Crystal & Space group & Case & Functional & Remark & Formation energy [eV] \\
\hline
ZnIr4Ca2Ge3 & P-4m2 & neutral missing Ir atom (v_Ir) (site 3 of 3), 30-atom supercell, referenced to the pure elements & hybrid DFT (HSE06) & doubtful: it includes the strain energy of another functional's geometry & 1.0 \\
Y8CSe3S4 & R-3m & neutral Se vacancy, 32-atom cell, from the pure elements & hybrid DFT (HSE06) & doubtful: it includes the strain energy of another functional's geometry & 4.1 \\
PdLi2Br6 & P-31m & neutral missing Br atom (v_Br), 27-atom supercell, referenced to the pure elements & r2SCAN+D3(BJ) & - & 1.3 \\
NbPd9Al2 & P4/mmm & neutral Al vacancy, 48-atom cell, from the pure elements & PET-OMAD-S (machine-learned potential) & - & 3.7 \\
HfSTe & P2_1/m & neutral interstitial Cu atom (Cu_i), 24-atom supercell, referenced to the pure elements & r2SCAN+D3(BJ)+SOC & doubtful: it includes the strain energy of another functional's geometry & 0.9 \\
CuIrLa2Mg4 & Amm2 & neutral missing Mg atom (v_Mg) (next to 2 Cu, 1 Ir, 5 La and 4 Mg), 24-atom supercell, referenced to the pure elements & hybrid DFT (HSE06) & doubtful: it includes the strain energy of another functional's geometry & 1.6 \\
HfSeH2 & R3m & neutral H vacancy (site 2 of 2), 32-atom cell, from the pure elements & r2SCAN+D3(BJ) & doubtful: it includes the strain energy of another functional's geometry & 0.5 \\
ordered Hf0.25Zr0.75Zn2 & P3m1 & neutral missing Zr atom (v_Zr) (next to 3 Hf, 12 Zn and 1 Zr), 36-atom supercell, referenced to the pure elements & MS0 & doubtful: it includes the strain energy of another functional's geometry & 1.9 \\
CuRh4Sr2Sb3 & P-4m2 & neutral missing Sr atom (v_Sr), 30-atom supercell, referenced to the pure elements & DFT (PBEsol) & doubtful: it relaxed to a cell whose proportions differ from the given one's by over 8% & 3.5 \\
Pt5PbSi & P4/mmm & neutral Pb interstitial, 28-atom cell, from the pure elements & WC & doubtful: it includes the strain energy of another functional's geometry & 4.0 \\
AuSiAs & P1 & neutral missing Si atom (v_Si), 36-atom supercell, referenced to the pure elements & hybrid DFT (HSE06) & doubtful: it includes the strain energy of another functional's geometry & 3.1 \\
Ga2ZnCu9 & P4/mmm & neutral Zn-on-Cu antisite (Zn_Cu) (site 3 of 4), 48-atom supercell, referenced to the pure elements & r2SCAN+D3(BJ)-ATM+SOC & doubtful: it includes the strain energy of another functional's geometry & 0.1 \\